Simulation summary

Pb6Se5Te(010) surface in C2/m, 19.6 Å thick layer by GAM -> ionization potential 4.4 eV
orthorhombic copper metagermanate in Pmma, two-dimensional (2D) nanosheet, 2-layer slab by HSE03 (remark: not the ground state) -> ionization potential 7.9 eV
GaInPAs(100) surface in Pmm2, 10.1 Å thick layer by GGA-PBEsol -> ionization potential 4.9 eV
ZrTl2Br6 in R-3, two-dimensional (2D) nanosheet, 1L by rVV10 -> ionization potential 6.8 eV
ZrSSe, sheet by rev-vdW-DF2 (remark: doubtful) -> ionization potential 5.9 eV
ScOBr (scandium oxide bromide), substitutional Ti impurity at the Sc site in a sheet, 1/8 substitution by HSEsol -> ionization potential 6.5 eV
In5PAs4(010) surface in Imm2, 10.7 Å thick layer by GGA-PBEsol -> ionization potential 4.9 eV
BeRbCl3(010) surface in Cmc2_1, 20.6 Å thick layer by GGA-PBEsol -> ionization potential 6.8 eV
WYN3(001) surface in Cmcm, 12.0 Å thick layer by WC -> ionization potential 6.2 eV
SnPb2S3(100) surface in Immm, 4.1 Å thick layer by r²SCAN -> ionization potential 5.0 eV
SrScCuSeTe2 in Cmcm, (110) surface, 4.0 Å film by rev-vdW-DF2 -> ionization potential 4.8 eV
ZnB2C8N8 in P-3m1, sheet, 1 layer by rev-vdW-DF2 -> ionization potential 9.9 eV
CdO (cadmium monoxide) in P6_3/m, (0001)-oriented surface, 3.7 Å thick layer by r²SCAN -> ionization potential 6.2 eV
Bi2CaO6(11-20) surface in P-31m, 5.5 Å thick layer by r²SCAN -> ionization potential 7.5 eV
Sn3HgSbP(010) surface in P2_1/m, 4.0 Å thick layer by GAM -> ionization potential 4.2 eV
ThCs2I6, film with its surfaces parallel to the (111) planes, slab thickness of about 14 Å, surface indexed in the ordered cell by HSE12 -> ionization potential 6.7 eV
CsCdTlCl6 in P312, (11-20) surface, 13.6 Å film by SCAN+rVV10 -> ionization potential 7.6 eV
HgZrS2(11-20) surface in R-3m, 3.6 Å thick layer by SG4 -> ionization potential 5.7 eV
MgAg2GeSe4 in I-4, (100) surface, 8.9 Å film by r²SCAN -> ionization potential 6.0 eV
OsLiF6(10-10) surface in R-3, 4.6 Å thick layer by HISS -> ionization potential 10.3 eV
HfSeTe in Cm, sheet, 2 layers by r²SCAN -> ionization potential 4.9 eV
Pb2GaLiO6(10-10) surface in P-31m, 14.0 Å thick layer by HSEsol -> ionization potential 7.4 eV
CoCl3, sheet by GGA-PBEsol -> ionization potential 6.4 eV
InSrBF6 in P1, two-dimensional (2D) nanosheet, 2-layer slab by HSE (remark: doubtful) -> ionization potential 7.7 eV